{"formula": "MgTiO3", "sg": "R-3", "case": "on the lattice of CdTiO3", "xc": "HSEsol", "calculated band gap [eV]": 5.04, "measured": "unstrained MgTiO3 (geikielite, R-3): band gap = 3.7 eV"}
{"formula": "ordered AlSe₀.₂₅S₀.₇₅", "sg": "P3m1", "case": "constrained to the Ga₄SeS₃ lattice", "xc": "PBEsol+D3(BJ)", "calculated band gap [eV]": 0.99}
{"formula": "Ba3SrSn4O12", "sg": "Pmm2", "xc": "GGA-PBEsol", "remark": "doubtful", "calculated band gap [eV]": 1.18}
{"formula": "2H-CuAlO2", "sg": "P63/mmc", "xc": "HSE", "calculated band gap [eV]": 3.55}
{"formula": "ordered ScGa₀.₅Al₀.₅O₃", "sg": "Cm", "case": "+0.75% uniaxial deformation along [100]", "xc": "GGA-PBEsol", "calculated band gap [eV]": 2.81}
{"formula": "Al₇YN₈", "sg": "P3m1", "xc": "HSE06@PBE", "calculated band gap [eV]": 3.81}
{"formula": "Hg3AsBi", "sg": "Cmme", "xc": "AM05", "remark": "doubtful: it relaxed to a cell whose proportions differ from the given one's by over 8%", "calculated band gap [eV]": 0.00}
{"formula": "perovskite-type rubidium niobate", "sg": "Amm2", "case": "[001] axis strained by +2.4%, remaining dimensions unchanged", "xc": "PBE0", "calculated band gap [eV]": 4.44}